We ran DFT (r2SCAN) on Mg2ZnF6 in P-3m1, trigonal and found that its bulk over shear modulus is 1.94, its longitudinal sound speed is 5.95 km/s, its transverse sound speed is 3.29 km/s, its mean sound speed is 3.67 km/s, its Debye temperature is 487 K and its minimum lattice thermal conductivity is 1.4 W/(m K).
We ran DFT (r2SCAN) on Ba5SrZn6 in Cmmm, orthorhombic (remark: metallic, and in good metals electrons carry most of the heat) and found that its bulk over shear modulus is 1.46, its longitudinal sound speed is 3.04 km/s, its transverse sound speed is 1.82 km/s, its mean sound speed is 2.01 km/s, its Debye temperature is 186 K and its minimum lattice thermal conductivity is 0.36 W/(m K).
When nowackiite (Cu6Zn3As4S12) is calculated with DFT (r2SCAN), the bulk over shear modulus is 2.19, the longitudinal sound speed is 5.03 km/s, the transverse sound speed is 2.68 km/s, the mean sound speed is 2.99 km/s, the Debye temperature is 334 K and the minimum lattice thermal conductivity is 0.81 W/(m K).
When FeCr2IrO8 in Cmmm is calculated with r2SCAN+U (remark: metallic, and in good metals electrons carry most of the heat), the bulk over shear modulus is 2.29, the longitudinal sound speed is 7.25 km/s, the transverse sound speed is 3.81 km/s, the mean sound speed is 4.26 km/s, the Debye temperature is 588 K and the minimum lattice thermal conductivity is 1.8 W/(m K).
We ran DFT (r2SCAN) on Zr4Co3Ge in Pm, monoclinic (remark: metallic, and in good metals electrons carry most of the heat) and found that its bulk over shear modulus is 2.64, its longitudinal sound speed is 5.01 km/s, its transverse sound speed is 2.51 km/s, its mean sound speed is 2.82 km/s, its Debye temperature is 326 K and its minimum lattice thermal conductivity is 0.84 W/(m K).
We ran DFT (r2SCAN) on Cu2CdSnSe3S in Cm, monoclinic and found that its bulk over shear modulus is 2.76, its longitudinal sound speed is 4.12 km/s, its transverse sound speed is 2.03 km/s, its mean sound speed is 2.28 km/s, its Debye temperature is 237 K and its minimum lattice thermal conductivity is 0.55 W/(m K).
When ScTaPd6 in P4/mmm, tetragonal is calculated with DFT (r2SCAN) (remark: metallic, and in good metals electrons carry most of the heat), the bulk over shear modulus is 2.11, the longitudinal sound speed is 5.17 km/s, the transverse sound speed is 2.79 km/s, the mean sound speed is 3.11 km/s, the Debye temperature is 372 K and the minimum lattice thermal conductivity is 0.97 W/(m K).
We ran DFT (r2SCAN) on Ca6PdIn5 in Immm, orthorhombic (remark: metallic, and in good metals electrons carry most of the heat) and found that its bulk over shear modulus is 2.08, its longitudinal sound speed is 3.77 km/s, its transverse sound speed is 2.04 km/s, its mean sound speed is 2.28 km/s, its Debye temperature is 226 K and its minimum lattice thermal conductivity is 0.48 W/(m K).
When Ta5Ru6Sb in Immm, orthorhombic is calculated with DFT (r2SCAN) (remark: metallic, and in good metals electrons carry most of the heat), the bulk over shear modulus is 2.68, the longitudinal sound speed is 5.23 km/s, the transverse sound speed is 2.61 km/s, the mean sound speed is 2.93 km/s, the Debye temperature is 348 K and the minimum lattice thermal conductivity is 0.92 W/(m K).
When BaTiV2O8 in P-3m1 is calculated with DFT (r2SCAN), the bulk over shear modulus is 2.11, the longitudinal sound speed is 5.84 km/s, the transverse sound speed is 3.15 km/s, the mean sound speed is 3.51 km/s, the Debye temperature is 419 K and the minimum lattice thermal conductivity is 1.1 W/(m K).
We ran DFT (r2SCAN) on VMn5Ru6 in Cmmm, orthorhombic (remark: metallic, and in good metals electrons carry most of the heat) and found that its bulk over shear modulus is 1.89, its longitudinal sound speed is 6.16 km/s, its transverse sound speed is 3.43 km/s, its mean sound speed is 3.82 km/s, its Debye temperature is 479 K and its minimum lattice thermal conductivity is 1.3 W/(m K).
When Lu2MgGe2 in P4/mbm is calculated with DFT (r2SCAN) (remark: metallic, and in good metals electrons carry most of the heat), the bulk over shear modulus is 1.26, the longitudinal sound speed is 4.56 km/s, the transverse sound speed is 2.83 km/s, the mean sound speed is 3.12 km/s, the Debye temperature is 337 K and the minimum lattice thermal conductivity is 0.75 W/(m K).
When Y4PS3 in Cmmm, orthorhombic is calculated with DFT (r2SCAN) (remark: metallic, and in good metals electrons carry most of the heat), the bulk over shear modulus is 1.66, the longitudinal sound speed is 6.05 km/s, the transverse sound speed is 3.50 km/s, the mean sound speed is 3.88 km/s, the Debye temperature is 415 K and the minimum lattice thermal conductivity is 0.94 W/(m K).
We ran r2SCAN+U on Mg3Ni3MnO8 in R-3m and found that its bulk over shear modulus is 1.61, its longitudinal sound speed is 7.89 km/s, its transverse sound speed is 4.60 km/s, its mean sound speed is 5.11 km/s, its Debye temperature is 713 K and its minimum lattice thermal conductivity is 2.1 W/(m K).
We ran DFT (r2SCAN) on Ba2Zn3GaAl4 in P-4m2, tetragonal (remark: metallic, and in good metals electrons carry most of the heat) and found that its bulk over shear modulus is 1.47, its longitudinal sound speed is 4.63 km/s, its transverse sound speed is 2.76 km/s, its mean sound speed is 3.06 km/s, its Debye temperature is 323 K and its minimum lattice thermal conductivity is 0.71 W/(m K).
When TaNbAu4 in Cmmm, orthorhombic is calculated with DFT (r2SCAN) (remark: metallic, and in good metals electrons carry most of the heat), the bulk over shear modulus is 3.40, the longitudinal sound speed is 3.81 km/s, the transverse sound speed is 1.75 km/s, the mean sound speed is 1.98 km/s, the Debye temperature is 227 K and the minimum lattice thermal conductivity is 0.61 W/(m K).
We ran DFT (r2SCAN) on zirconia (ZrO2) in Pbca, orthorhombic and found that its bulk over shear modulus is 2.59, its longitudinal sound speed is 7.33 km/s, its transverse sound speed is 3.70 km/s, its mean sound speed is 4.15 km/s, its Debye temperature is 521 K and its minimum lattice thermal conductivity is 1.5 W/(m K). In experiments on ZrO2 (phase not stated), the longitudinal speed of sound is 7020 m/s (ceramic, sample density 5.70 g/cm3) and the transverse speed of sound is 3660 m/s (ceramic, sample density 5.70 g/cm3).
When NbPd6Ag in P4/mmm is calculated with DFT (r2SCAN) (remark: metallic, and in good metals electrons carry most of the heat), the bulk over shear modulus is 2.85, the longitudinal sound speed is 4.81 km/s, the transverse sound speed is 2.35 km/s, the mean sound speed is 2.64 km/s, the Debye temperature is 316 K and the minimum lattice thermal conductivity is 0.86 W/(m K).
We ran r2SCAN+rVV10 on Ti(SeO3)2 in R3, rhombohedral and found that its bulk over shear modulus is 1.52, its longitudinal sound speed is 4.03 km/s, its transverse sound speed is 2.39 km/s, its mean sound speed is 2.64 km/s, its Debye temperature is 326 K and its minimum lattice thermal conductivity is 0.84 W/(m K).
When LaMn3Sc4O12 in Im-3 is calculated with r2SCAN+U, the bulk over shear modulus is 1.97, the longitudinal sound speed is 8.04 km/s, the transverse sound speed is 4.43 km/s, the mean sound speed is 4.93 km/s, the Debye temperature is 651 K and the minimum lattice thermal conductivity is 1.8 W/(m K).
We ran DFT (r2SCAN) on LaYCo2 in Pmc2_1, orthorhombic (remark: metallic, and in good metals electrons carry most of the heat) and found that its bulk over shear modulus is 2.28, its longitudinal sound speed is 3.44 km/s, its transverse sound speed is 1.81 km/s, its mean sound speed is 2.02 km/s, its Debye temperature is 211 K and its minimum lattice thermal conductivity is 0.48 W/(m K).
We ran r2SCAN+rVV10 on Cs2RbSb2Br9 in P-3m1 and found that its bulk over shear modulus is 1.91, its longitudinal sound speed is 2.50 km/s, its transverse sound speed is 1.39 km/s, its mean sound speed is 1.55 km/s, its Debye temperature is 139 K and its minimum lattice thermal conductivity is 0.27 W/(m K).
We ran DFT (r2SCAN) on Mg15Zn in P-6m2 (remark: metallic, and in good metals electrons carry most of the heat) and found that its bulk over shear modulus is 1.72, its longitudinal sound speed is 5.96 km/s, its transverse sound speed is 3.41 km/s, its mean sound speed is 3.79 km/s, its Debye temperature is 403 K and its minimum lattice thermal conductivity is 0.91 W/(m K).
We ran r2SCAN+rVV10 on La6GeAs3S2 in C2/m (remark: metallic, and in good metals electrons carry most of the heat) and found that its bulk over shear modulus is 1.69, its longitudinal sound speed is 4.72 km/s, its transverse sound speed is 2.71 km/s, its mean sound speed is 3.01 km/s, its Debye temperature is 294 K and its minimum lattice thermal conductivity is 0.61 W/(m K).